## Mg/Hf co-substituted wurtzite-type AlN with cation fractions x_Mg = 25% and x_Hf = 25% and the dopants successively filling adjacent cation planes normal to [0001], Al24Mg12Hf12N48 supercell, cell shape and volume relaxed to zero stress
r2SCAN+rVV10 results
effective coordination number of Mg: 3.9
mean bond length of Mg: 2.041 Å
effective coordination number of Hf: 3.9
mean bond length of Hf: 2.019 Å
effective coordination number of Al: 3.9
mean bond length of Al: 1.933 Å